GGA-PBEsol predicts that CoCdO₂ in R-3m, No. 166 ((11-20) biaxial strain, ε∥ = -3.6%, ε⊥ = 0) (remark: doubtful) has an E_strain of 36.65 meV atom⁻¹.

RPBE gives SnC2O6 in C222 a calculated band-gap energy of 2.0 eV.

GGA-PBE gives a sheet of LiSbSe2 (+2% biaxial strain in its plane) (remark: without LO-TO splitting) a highest optical phonon frequency at Γ of 276 cm^-1.

MACE-MPA-0+D3(BJ) (machine-learned potential) predicts that In2Ga2AlSb5 in R3m (+1.5% biaxial strain in the (0001) plane) has a volume per atom of 32 A^3/atom.